* clean RuAl(110) surface, surface Ru atom (bonded to 6 Al and 4 Ru, and to O and Mo of the adsorbate; 0.1 Å below the adsorbate-free surface's top heavy atom) beside reacted MoO2Cl2 (split into Cl2MoO (on Al and Ru) and O (on Al and Ru)), coverage 1.00 per nm²: r2SCAN+rVV10 (remark: other products may be lower) Ru-Al bond length (min) 2.54 Å, distance from Ru to its farthest bonded Al neighbor 2.82 Å, Ru-Ru bond length (min) 2.81 Å, d_max(Ru–Ru) 2.94 Å, substrate–adsorbate bond distance d(Ru–O) 2.08 Å, substrate–adsorbate bond distance d(Ru–Mo) 2.36 Å